Within PBEsol ΔSCF on r²SCAN+rVV10 geometries, a C atom (bonded to 3 H and N; one of 4 alike) of intact adsorbed SiMe2(NMe2)2 on fluorinated monoclinic HfO2(-111), with 18.3 F per nm² (coverage 0.76 per nm²) (remark: its lab check passed, but had no case like this; the surface is metastable, as it has a lower form; a bond of the surface opens) is found to have a C 1s binding energy (referenced to the vacuum level of the adsorbate-free surface, calibrated to one measured line) of 292.79 eV.
Within r²SCAN ΔSCF on r²SCAN+rVV10 geometries, a C atom (in C6H16HfN2; bonded to 2 H, N and C; one of 2 alike) of the adsorbed product of the step O-H* + O-Hf(NEtMe)3* → (O)2Hf(NEtMe)2* + HNEtMe (earlier: Hf(NEtMe)4 binds at O-H and loses NEtMe as HNEtMe) on hydroxylated hexagonal La2O3(0001), with 10.0 OH per nm² (coverage 0.83 per nm²) (remark: its lab check passed, but had no case like this; one of several forms of this termination; the surface is metastable, as it has a lower form; the product may have lower forms; a little less sure, as it converged slowly) is found to have a C 1s binding energy (referenced to the vacuum level of the adsorbate-free surface, calibrated to one measured line) of 289.17 eV.
Within PBEsol ΔSCF on r²SCAN+rVV10 geometries, a C atom (bonded to 3 H and O; one of 4 alike) of intact adsorbed Hf(OMe)4 on amorphous SiO2 bearing 4.1 OH groups per square nanometer (adsorbed at a surface density of 0.69 × 10¹⁴ per cm²) (remark: its lab check passed, but had no case like this; one small patch, and a learned potential made the glass; the surface is metastable, as it has a lower form) is found to have a C 1s binding energy (referenced to the vacuum level of the adsorbate-free surface, calibrated to one measured line) of 291.60 eV.
A C atom (bonded to 3 H and O; C-O 1.42 Å; one of 3 alike) of intact adsorbed Ti(OMe)4 on bare RuAl(110) (coverage 1.00 per nm²) was studied in RPBE ΔSCF on r²SCAN+rVV10 geometries (remark: its lab check passed, but had no case like this), where its C 1s BE (vs. E_F, one-point calibration to experiment) equals 285.87 eV.
A C atom (in CH3; bonded to 3 H, and to 2 Rh of the surface; one of 2 alike) of reacted SiMe3(NHSiMe3) (split into C4H13NSi2 (on Rh) and 2 × CH3 (on Rh)) on pristine rhodium (111) substrate (adsorbed at a surface density of 1.01 × 10¹⁴ per cm²) was studied in PBEsol ΔSCF on r²SCAN+rVV10 geometries (remark: its lab check passed, but had no case like this; other products may be lower), where its C 1s BE (vs. E_F, one-point calibration to experiment) equals 284.07 eV.
A C atom (in C5H5Mg; bonded to H and 2 C, and to Zn of the surface) of reacted MgCp2 (split into C5H5Mg (on O and Zn) and C5H5 (on In)) on bare amorphous InGaZnO4 (coverage 0.86 per nm²) was studied in r²SCAN ΔSCF on r²SCAN+rVV10 geometries (remark: its lab check passed, but had no case like this; one small patch, and a learned potential made the glass; other products may be lower), where its C 1s binding energy (referenced to the vacuum level of the adsorbate-free surface, calibrated to one measured line) equals 289.96 eV.
A C atom (bonded to 2 H and 2 C; one of 2 alike) of intact adsorbed BuOH on Mo(110) slab with a p(2×1) array of O adatoms in threefold-coordinated hollows (½ monolayer) (adsorbed at a surface density of 0.89 × 10¹⁴ per cm²) was studied in RPBE ΔSCF on r²SCAN+rVV10 geometries (remark: its lab check passed, but had no case like this; the hole is probably overscreened in this small cell), where its C 1s BE (vs. E_F, one-point calibration to experiment) equals 285.28 eV.
A C atom (in C6H15O3Si; bonded to 3 H and C; one of 3 alike) of reacted Si(OEt)4 (split into C6H15O3Si (on W) and C2H5O (on W)) on pristine tungsten (110) substrate (adsorbed at a surface density of 0.88 × 10¹⁴ per cm²) was studied in PBEsol ΔSCF on r²SCAN+rVV10 geometries (remark: its lab check passed, but had no case like this; other products may be lower), where its C 1s BE (vs. E_F, one-point calibration to experiment) equals 284.87 eV.
A C atom (bonded to H and 2 C; C-C 1.39 Å; the lower in binding energy of 2 such; one of 2 alike) of gaseous trimethoxy(phenyl)silane (SiPh(OMe)3) (isolated gas-phase molecule) was studied in PBEsol ΔSCF on r²SCAN+rVV10 geometries, where its C 1s binding energy (referenced to the vacuum level, calibrated to one measured line) equals 290.22 eV and its C 1s core-level shift with respect to C bound to 4 H atoms in gaseous CH4 equals -0.62 eV.
Within PBEsol ΔSCF on r²SCAN+rVV10 geometries, a C atom (in CH3O; bonded to 3 H and O) of reacted MeOH (split into CH3O (on Ga) and H (on N)) on pristine GaN(10-10) (adsorbed at a surface density of 1.01 × 10¹⁴ per cm²) (remark: its lab check passed, but had no case like this; other products may be lower) is found to have a C 1s binding energy (referenced to the vacuum level of the adsorbate-free surface, calibrated to one measured line) of 290.23 eV.
A C atom (bonded to 2 H and 2 C) of gaseous 1-isopropylcyclopentadiene (iPrCpH) (isolated gas-phase molecule) was studied in RPBE ΔSCF on r²SCAN+rVV10 geometries, where its C 1s binding energy (referenced to the vacuum level, calibrated to one measured line) equals 290.56 eV and its C 1s core-level shift with respect to C bound to 4 H atoms in gaseous CH4 equals -0.28 eV.
A C atom (bonded to 2 C and 2 Co) of intact adsorbed dicobalt hexacarbonyl tert-butylacetylene on Ir(111), with a quarter layer of O in fcc hollows (2×2) (coverage 0.98 per nm²) was studied in r²SCAN ΔSCF on r²SCAN+rVV10 geometries (remark: its lab check passed, but had no case like this; at best metastable, as a reacted form is lower), where its C 1s BE (vs. E_F, one-point calibration to experiment) equals 283.99 eV.
Within PBEsol ΔSCF on r²SCAN+rVV10 geometries, a C atom (bonded to 3 H and C; one of 8 alike) of intact adsorbed Ti(OiPr)4 on clean (0001) face of Al2O3 in the alpha phase (adsorbed at a surface density of 0.73 × 10¹⁴ per cm²) (remark: its lab check passed, but had no case like this) is found to have a C 1s binding energy (referenced to the vacuum level of the adsorbate-free surface, calibrated to one measured line) of 289.92 eV.
A C atom (bonded to 3 H and Al; one of 3 alike) of intact adsorbed AlMe3 on Si(100)-(2×1), with one OH and one H on each dimer, and every OH on the same side of the row (coverage 0.85 per nm²) was studied in r²SCAN ΔSCF on r²SCAN+rVV10 geometries (remark: its lab check passed, but had no case like this; at best metastable, as a reacted form is lower), where its C 1s binding energy (referenced to the vacuum level of the adsorbate-free surface, calibrated to one measured line) equals 287.17 eV.
A C atom (bonded to 3 H and N; one of 6 alike) of intact adsorbed SiH(NMe2)3 on clean CoSi2(111) with the surface stacking sequence Si/Co/Si (adsorbed at a surface density of 0.91 × 10¹⁴ per cm²) was studied in r²SCAN ΔSCF on r²SCAN+rVV10 geometries (remark: its lab check passed, but had no case like this; at best metastable, as a reacted form is lower; the hole is probably overscreened in this small cell), where its C 1s BE (vs. E_F, one-point calibration to experiment) equals 286.11 eV.
A C atom (bonded to O and Co; one of 6 alike) of gaseous dicobalt hexacarbonyl tert-butylacetylene (CCTBA) (isolated gas-phase molecule) was studied in HSE06 ΔSCF on r²SCAN+rVV10 geometries, where its C 1s binding energy (referenced to the vacuum level, calibrated to one measured line) equals 293.52 eV and its C 1s core-level shift with respect to C bound to 4 H atoms in gaseous CH4 equals 2.68 eV.
A C atom (bonded to H and 2 C, and to Ti of the surface; one of 2 alike) of intact adsorbed thiophene on clean (001) face of TiSi2 in the C54 structure (adsorbed at a surface density of 0.64 × 10¹⁴ per cm²) was studied in r²SCAN ΔSCF on r²SCAN+rVV10 geometries (remark: its lab check passed, but had no case like this; the thin slab distorts; the surface is metastable, as it has a lower form), where its C 1s BE (vs. E_F, one-point calibration to experiment) equals 284.31 eV.
Within RPBE ΔSCF on r²SCAN+rVV10 geometries, a C atom (bonded to 3 H and Ga; one of 2 alike) of gaseous isopropoxodimethylgallium (GaMe2(OiPr)) (isolated gas-phase molecule) (remark: its lab check passed, but lacked some of these elements) is found to have a C 1s binding energy (referenced to the vacuum level, calibrated to one measured line) of 289.79 eV and a C 1s core-level shift with respect to C bound to 4 H atoms in gaseous CH4 of -1.05 eV.
Within PBEsol ΔSCF on r²SCAN+rVV10 geometries, a C atom (in CH3; bonded to 3 H, and to Si of the surface; one of 2 alike) of reacted AlMe2Cl (split into Al (on N), 2 × CH3 (on Si) and Cl (on Si)) on clean (0001) surface of β-Si3N4 (adsorbed at a surface density of 0.67 × 10¹⁴ per cm²) (remark: its lab check passed, but had no case like this; the surface is metastable, as it has a lower form; other products may be lower) is found to have a C 1s binding energy (referenced to the vacuum level of the adsorbate-free surface, calibrated to one measured line) of 289.45 eV.
Within PBEsol ΔSCF on r²SCAN+rVV10 geometries, a C atom (in C5O5W; bonded to O and W, and to 3 Ru of the surface) of reacted W(CO)6 (split into C5O5W (on Ru) and CO (on Ru)) on pristine ruthenium (0001) substrate (adsorbed at a surface density of 0.99 × 10¹⁴ per cm²) (remark: its lab check passed, but had no case like this; other products may be lower) is found to have a C 1s BE (vs. E_F, one-point calibration to experiment) of 285.26 eV.
Within HSE06 ΔSCF on r²SCAN+rVV10 geometries, a C atom (bonded to 3 H and C; C-C 1.52 Å; one of 2 alike) of gaseous (di-sec-butylamino)silane (SiH3(NsBu2)) (isolated molecule) is found to have a C 1s binding energy (referenced to the vacuum level, calibrated to one measured line) of 290.30 eV and a C 1s core-level shift with respect to C bound to 4 H atoms in gaseous CH4 of -0.54 eV.
A C atom (in C9H24HfN3; bonded to 3 H and C; C-C 1.52 Å) of the adsorbed product of the step Hf(NEtMe)4 → Hf(NEtMe)3* + NEtMe* on p(2×2) asymmetric-dimer reconstruction of clean Ge(100) (adsorbed at a surface density of 0.78 × 10¹⁴ per cm²) was studied in r²SCAN ΔSCF on r²SCAN+rVV10 geometries (remark: its lab check passed, but had no case like this; the product may have lower forms), where its C 1s binding energy (referenced to the vacuum level of the adsorbate-free surface, calibrated to one measured line) equals 290.48 eV.
Within HSE06 ΔSCF on r²SCAN+rVV10 geometries, a C atom (in C5H7O2; bonded to 3 H and C; one of 2 alike) of reacted acetylacetone (enol) (split into C5H7O2 (on Ga) and H (on O)) on clean (010) surface of β-Ga2O3 (adsorbed at a surface density of 0.73 × 10¹⁴ per cm²) (remark: its lab check passed, but had no case like this; the surface is metastable, as it has a lower form; other products may be lower) is found to have a C 1s binding energy (referenced to the vacuum level of the adsorbate-free surface, calibrated to one measured line) of 291.14 eV.
Within PBEsol ΔSCF on r²SCAN+rVV10 geometries, a C atom (in C2F3O2; bonded to 3 F and C) of the adsorbed product of the step OH* + CF3COOH → O2CCF3* + H2O on (0001)-oriented wurtzite-phase ZnO, surface-hydroxylated to 5.6 bridging OH groups/nm² (adsorbed at a surface density of 0.92 × 10¹⁴ per cm²) (remark: its lab check passed, but had no case like this; the slab has an unscreened polarization field; the slab's own field lowers the top's lines by roughly 0.2 eV against the substrate's; the product may have lower forms; less sure, as electrons probably drifted into a level that the hole pulls down) is found to have a C 1s binding energy (referenced to the vacuum level of the adsorbate-free surface, calibrated to one measured line) of 295.83 eV.
A C atom (bonded to 2 H, O and C) of intact adsorbed EtOH on bare MgO(100) (coverage 0.71 per nm²) was studied in HSE06 ΔSCF on r²SCAN+rVV10 geometries, where its C 1s binding energy (referenced to the vacuum level of the adsorbate-free surface, calibrated to one measured line) equals 291.39 eV.
Within HSE06 ΔSCF on r²SCAN+rVV10 geometries, a C atom (bonded to 2 H and 2 C) of gaseous trichloro(propyl)silane (Si(nPr)Cl3) (isolated molecule) is found to have a C 1s binding energy (referenced to the vacuum level, calibrated to one measured line) of 291.04 eV and a C 1s core-level shift with respect to C bound to 4 H atoms in gaseous CH4 of 0.20 eV.